DFT results

With revTPSS, we obtain for tetragonal MoGeP [P4/nmm] (remark: doubtful: it includes the strain energy of another functional's geometry) a formation energy of -0.16 eV per atom.

With r²SCAN+rVV10, we obtain for monoclinic Ti2SnS6 [C2/m] (remark: doubtful) a mh* (harmonic average over directions) of 0.558 m_e.

With r²SCAN, we obtain for monoclinic Ca2N2Se [C2/c] a density of states within about 0.4 eV of the Fermi energy of 0.540 states/eV per atom and a maximum phonon frequency at Γ (simulation cell) of 1575 1/cm.

Calculations on trigonal Mo6Ta2Zr [P-31m] with MS1 yield a density of states within about 0.2 eV of the Fermi energy of 0.606 states/eV per atom.

With r²SCAN, we obtain for SbGaF6 [R-3] (remark: without LO-TO splitting) a highest optical phonon frequency at Γ of 577 1/cm.

With PBEsol, we obtain for orthorhombic GaCa2Ge [Amm2] a density of states within about 0.2 eV of the Fermi energy of 0.314 states/eV per atom, an avg. Fermi velocity vF of 4.237 10⁵ m/s, a polycrystalline shear modulus in the Voigt-Reuss-Hill approximation of 34.91 GPa, a Young's modulus E in the Hill approximation of 83.81 GPa, an orientationally averaged unscreened plasma frequency of 2.520 eV and a (ρλ)_avg over directions of 37.15 10⁻¹⁶ Ω m².

Calculations on cubic Co3VS4 [P-43m] with PET-OMat-S (machine-learned potential) yield a longitudinal sound velocity vl (polycrystalline) of 3.984 km s⁻¹, a polycrystalline shear wave velocity of 1.889 km s⁻¹ and a Debye temperature from elastic constants of 242.6 K.

With HSE06, we obtain for tetragonal PdLaGe2Si [I4mm] (-2% biaxial strain parallel to (100)) (remark: doubtful) a strain energy per atom of 9.592 meV per atom.

Calculations on trigonal Hg4SiGe3Te4 [P3m1] (biaxially strained by -2.25% in the (0001) plane, cell otherwise fixed) with r²SCAN+SOC (remark: doubtful) yield a strain energy per atom of 3.328 meV per atom.

With HISS, we obtain for tetragonal SnNi6Ta [P4/mmm] (lattice fixed to that of TaPt6Sn) a calculated band-gap energy of 0.00 eV.

Calculations on monoclinic Tl4NaBr3I2 [C2/m] with rev-vdW-DF2 yield a V/N of 37.9 A^3/atom.

Calculations on NiAs-type TiSe [P63/mmc] (biaxially strained by +2% in the (11-20) plane, cell otherwise fixed) with PBEsol (remark: doubtful) yield an avg. Fermi velocity vF of 2.405 10⁵ m/s.

Calculations on ScCu5 [F-43m] with HSE06 yield a lowest Γ-point phonon frequency excluding acoustic modes (imaginary reported as negative) of 84.71 1/cm.

With LDA, we obtain for orthorhombic Al7Cu [Pmmm] a V/N of 15.2 A^3/atom.

Calculations on cubic HfK2TeO6 [Fm-3m] (uniaxial [001] strain of +1.2%) with r²SCAN yield a strain energy per atom of 2.018 meV per atom and an axial stress under uniaxial loading (tensile positive) of 4.115 GPa.

With r²SCAN+SOC, we obtain for trigonal Pb2Cu2ScCa [P-3m1] (+1.5% biaxial strain parallel to (0001)) a density of states within about 0.2 eV of the Fermi energy of 0.396 states/eV per atom and an average of the two in-plane principal stresses (tension taken as positive) of 1.841 GPa.

Experimentally, Al3Ti (I4/mmm) has a shear modulus of 93 GPa (tI8, polycrystal, average of single-crystal constants), a Young's modulus of 215.7 GPa (D0_22), a C11 of 217.7 GPa (tetragonal, single crystal), a C12 of 57.7 GPa (tetragonal, single crystal), a C13 of 45.5 GPa (tetragonal, single crystal) and a C33 of 217.5 GPa (tetragonal, single crystal). Calculations on D022 Al3Ti with PET-OMAD-S (machine-learned potential) yield a polycrystalline shear modulus in the Voigt-Reuss-Hill approximation of 82.61 GPa, a Young's modulus E in the Hill approximation of 194.5 GPa, a stiffness matrix element C11 of 186.5 GPa, a stiffness matrix element C12 of 79.38 GPa, a stiffness matrix element C13 of 42.48 GPa and a stiffness matrix element C33 of 202.2 GPa.

Calculations on tetragonal Rh2PtNi5 [I4/mmm] with PBEsol yield a V/N of 11.9 A^3/atom.

Calculations on rhombohedral SrRaSe2 [R-3m] with r²SCAN yield a V/N of 35.3 A^3/atom.

Calculations on monoclinic Zn3AuCa2 [Cm] with PBEsol yield an intrinsic resistivity at 300 K of 27.1 μΩ cm.

With PBEsol, we obtain for tetragonal VHfTa2N4 [P4mm] a formation energy of -1.26 eV per atom.

Calculations on CaLuS2 [P4/mmm] with PBEsol yield a V/N of 20.1 A^3/atom.

With HISS, we obtain for Hf3Rh [Fm-3m] a calculated band-gap energy of 0.00 eV.

With LDA, we obtain for cubic ZnMg3O4 [Pm-3m] (+1% biaxial strain parallel to (001)) a calculated smallest valence-to-conduction band gap at the same k-point of 3.511 eV.